DFT results

orthorhombic Bi$_2$MoO$_6$
functional: r2SCAN shifted to the HSE06 gap
index of refraction along a at a wavelength of 589 nm: 2.52
RI at 589 nm (along b): 2.54
n$_c$(589 nm): 2.43

F8 K1 Pu1 Sn2 in P$\bar{1}$
functional: r2SCAN shifted to the HSE06 gap
index of refraction at 589 nm for light polarized almost perpendicular to the ac-plane: 1.59
refractive index n at 3° from [100] (λ = 589 nm): 1.61
refractive index at 589 nm at 5° to the c axis: 1.64

Al2 S2 Se2 Sr1 in Cccm
functional: r2SCAN+rVV10 shifted to the HSE06 gap
index of refraction along a at a wavelength of 589 nm: 2.31
RI at 589 nm (along b): 2.18
n$_c$(589 nm): 2.26

C$_{16}$H$_{20}$Cl$_2$NiO$_{10}$ in P$\bar{1}$
functional: r2SCAN+rVV10 shifted to the HSE06 gap
refractive index n at 47° from [100] (λ = 589 nm): 1.50
index of refraction at 34° to the b-axis for a wavelength of 589 nm: 1.78
refractive index at 589 nm at 43° to the c axis: 1.86

Cl8 K1 Mg2 Rb3 in P$\bar{3}$m1
functional: r2SCAN+rVV10 shifted to the HSE06 gap
RI at 589 nm (polarization ⊥ c): 1.56
n$_c$(589 nm): 1.58

Hg1 In1 P1 Se1 in R3m
functional: r2SCAN+rVV10 shifted to the HSE06 gap
RI at 589 nm (polarization ⊥ c): 3.27
n$_c$(589 nm): 3.47

K3 O6 Tl1 Y2 in C2/m
functional: r2SCAN shifted to the HSE06 gap
refractive index n for 589 nm light polarised normal to (001): 1.90
RI at 589 nm (along b): 2.03
index of refraction along a at a wavelength of 589 nm: 2.03

C$_{14}$H$_{18}$CuIN$_4$S$_2$ in C2/c
functional: r2SCAN+rVV10 shifted to the HSE06 gap
589 nm index of refraction with vibration direction nearly normal to (001): 1.88
RI at 589 nm (along b): 1.89
refractive index n at 9° from [100] (λ = 589 nm): 2.02

Al1 F6 In2 Tl1 in P$\bar{1}$
functional: r2SCAN shifted to the HSE06 gap
refractive index at 589 nm at 46° to the c axis: 1.97
index of refraction at 49° to the b-axis for a wavelength of 589 nm: 2.10
refractive index n at 25° from [100] (λ = 589 nm): 2.43

FrTlBr2 in R-3m
functional: r2SCAN+rVV10 shifted to the HSE06 gap
RI at 589 nm (polarization ⊥ c): 1.94
n$_c$(589 nm): 1.92

Bi1 Cl1 F2 in Cmcm
functional: r2SCAN shifted to the HSE06 gap with spin–orbit coupling
index of refraction along a at a wavelength of 589 nm: 2.20
RI at 589 nm (along b): 2.53
n$_c$(589 nm): 1.97

Ag2 Bi3 Na1 S6 in C2/m
functional: r2SCAN shifted to the HSE06 gap with spin–orbit coupling
refractive index n at 11° from [100] (λ = 589 nm): 4.44
RI at 589 nm (along b): 4.79
refractive index at 589 nm at 23° to the c axis: 4.72

C$_5$H$_8$N$_2$ in P2$_1$/c
functional: r2SCAN+rVV10 shifted to the HSE06 gap
n (λ = 589 nm, E nearly ⊥ bc): 1.55
RI at 589 nm (along b): 1.73
refractive index at 589 nm at 6° to the c axis: 1.76

Cl6 Li1 Sc1 V1 in P$\bar{3}$1c
functional: r2SCAN+U shifted to the HSE06 gap
RI at 589 nm (polarization ⊥ c): 1.91
n$_c$(589 nm): 1.84

lead aluminate (PbAl$_2$O$_4$) in Ama2
functional: r2SCAN shifted to the HSE06 gap
index of refraction along a at a wavelength of 589 nm: 1.88
RI at 589 nm (along b): 1.87
n$_c$(589 nm): 1.90
measured: PbAl2O4 (phase not stated): refractive index 1.91 (at 589 nm, in the basal plane), refractive index 1.85 (at 589 nm, along c)

C11H11AgN2O3S in P-1
functional: r2SCAN+rVV10 shifted to the HSE06 gap
refractive index at 589 nm at 48° to the c axis: 1.66
refractive index n at 51° from [100] (λ = 589 nm): 1.92
index of refraction at 40° to the b-axis for a wavelength of 589 nm: 1.96